Calculated properties

Formula; Case; Method; Remark; Result
Mo in place of one Si atom in the top plane of the Mo/Si-terminated tetragonal MoSi2(110) surface; -; rev-vdW-DF2; this method missed its lab check on pure metals; "substitution energy E_sub (Mo on the Si site, elemental solid reference states) 0.64 eV; solute segregation energy (zero at the corresponding site 4.5 Å deep, negative where this site is more stable) -2.35 eV"
Pd-for-N substitution at one site 4.3 Å below the TiN(100) surface; -; rev-vdW-DF2; this method missed its lab check on pure metals; ΔE_sub for Pd replacing N, bulk Pd and gas-phase NH₃ − 3/2 H₂ references 6.26 eV
Si/Ti-terminated (131) surface of C54-type TiSi₂ containing one In-on-Ti point defect 2.8 Å deep; axes a < b < c; r²SCAN+rVV10 on rescaled rev-vdW-DF2 geometries; the same calculation in rev-vdW-DF2 missed its lab check on pure metals; "substitutional impurity formation energy (μ_In set by gaseous InH₃ minus 3/2 H₂, μ_Ti by bulk solid Ti) 2.03 eV; solute segregation energy (zero at the corresponding site 4.6 Å deep, negative where this site is more stable) 0.17 eV"
Nb substituting for one Si atom in the top layer of Si/Ti-terminated Ti₅Si₃(0001); -; r²SCAN+rVV10 on rescaled rev-vdW-DF2 geometries; "the same calculation in rev-vdW-DF2 missed its lab check on pure metals; the slab may have a lower magnetic state"; "substitution energy E_sub (Nb on the Si site, elemental solid reference states) 2.97 eV; solute segregation energy (zero at the corresponding site 5.1 Å deep, negative where this site is more stable) -0.60 eV"
substitutional Ir at a lattice site 4.0 Å below the stepped Mo(321) surface; -; r²SCAN+rVV10 on rescaled rev-vdW-DF2 geometries; the same calculation in rev-vdW-DF2 missed its lab check on pure metals; substitution energy E_sub (Ir on the Mo site, elemental solid reference states) 0.23 eV
Na substituted at the Zr position in non-crystalline ZrB₂; mean over sites; RPBE on r²SCAN geometries; "not checked against measurements; a learned potential made the glass"; substitutional formation energy referenced to bulk Na and bulk Zr 2.98 eV
Nb_Si in NbSi₂(10-12) (Si-terminated, top-plane site); -; r²SCAN+rVV10 on rescaled rev-vdW-DF2 geometries; the same calculation in rev-vdW-DF2 missed its lab check on pure metals; "substitution energy E_sub (Nb on the Si site, elemental solid reference states) 1.89 eV; solute segregation energy (zero at the corresponding site 4.1 Å deep, negative where this site is more stable) 0.02 eV"
single Rh-for-Cu substitution in the uppermost atomic plane of Cu(111); -; BEEF-vdW on rescaled rev-vdW-DF2 geometries; the same calculation in rev-vdW-DF2 missed its lab check on pure metals; "substitution energy E_sub (Rh on the Cu site, elemental solid reference states) 0.12 eV; solute segregation energy (zero at the corresponding site 4.1 Å deep, negative where this site is more stable) 0.25 eV"
one As atom filling a single Zr vacancy 4.6 Å beneath the Si-terminated (021) facet of ZrSi₂; axes c < a < b; RPBE on rescaled rev-vdW-DF2 geometries; "the same calculation in rev-vdW-DF2 missed its lab check on pure metals; metastable, as a structure with a displaced host atom lies lower"; substitutional impurity formation energy (μ_As set by gaseous AsH₃ minus 3/2 H₂, μ_Zr by bulk solid Zr) 3.80 eV
Sn substituted at the Cu position in non-crystalline Cu₅₀Zr₅₀; mean over sites; RPBE on r²SCAN geometries; "not checked against measurements; a learned potential made the glass"; substitutional formation energy referenced to bulk Sn and bulk Cu -0.34 eV
one Nb atom filling a single Ir vacancy 3.5 Å beneath the Si-terminated (011) facet of IrSi; axes b < a < c; BEEF-vdW on rescaled rev-vdW-DF2 geometries; the same calculation in rev-vdW-DF2 missed its lab check on pure metals; substitution energy E_sub (Nb on the Ir site, elemental solid reference states) 0.79 eV
Zn_Ta defect at a depth of 3.3 Å in N-terminated ε-TaN(10-11); -; RPBE on rescaled rev-vdW-DF2 geometries; the same calculation in rev-vdW-DF2 missed its lab check on pure metals; substitution energy E_sub (Zn on the Ta site, elemental solid reference states) 3.33 eV
P substituted at the W position in non-crystalline W₆₄B₂₀N₁₆; mean over sites; r²SCAN; "not checked against measurements; a learned potential made the glass"; substitutional formation energy referenced to bulk P and bulk W 0.68 eV
ferromagnetic Ni(100) slab with one Zn-for-Ni substitution 3.4 Å below the surface; -; rev-vdW-DF2; this method missed its lab check on pure metals; "reaction energy for substituting Zn for Ni, consuming solid Zn and forming ferromagnetic solid Ni -0.42 eV; solute segregation energy (zero at the corresponding site 5.2 Å deep, negative where this site is more stable) 0.03 eV"
one Pt atom filling a single Si vacancy 0.7 Å beneath the Si/Ti-terminated (210) facet of TiSi; axes b < c < a; RPBE on rescaled rev-vdW-DF2 geometries; the same calculation in rev-vdW-DF2 missed its lab check on pure metals; "substitution energy E_sub (Pt on the Si site, elemental solid reference states) 0.05 eV; solute segregation energy (zero at the corresponding site 5.0 Å deep, negative where this site is more stable) -0.31 eV"
one rhodium atom incorporated in MnP-type RhSi at the silicon lattice site 4.2 Å below the (011) surface terminated by silicon; axes b < a < c; r²SCAN+rVV10 on rescaled rev-vdW-DF2 geometries; the same calculation in rev-vdW-DF2 missed its lab check on pure metals; substitution energy E_sub (Rh on the Si site, elemental solid reference states) 3.55 eV